First-principles data

When the adsorbed product of the step O-H* + Sn(NMe2)4 → O-Sn(NMe2)3* + HNMe2 on amorphous SiO$_{2}$ surface with OH at an areal density of 4.1 nm⁻² (adsorbed at an areal density of 0.69/nm²) is calculated with r2SCAN on r2SCAN+rVV10 geometries (remark: one small patch, and a learned potential made the glass; the surface is metastable, as it has a lower form; the product may have lower forms), the E$_{vac}$(with adsorbate) − E$_{vac}$(without adsorbate) is -0.69 eV.